Calculated properties

UCs<sub>2</sub>O<sub>4</sub> in I4/mmm, No. 139, Cs diffusion via vacancies, ion charge: 1, path: the easiest
functional: r2SCAN on a learned potential's paths
migration barrier: 0.96 eV